Calculated properties

Task: estimate the LDA result for a two-dimensional crystal of rhombohedral Bi2Te3 [R-3m] (layer count 3).
Answer: reciprocal of the direction-averaged inverse hole effective mass 1.041 m_0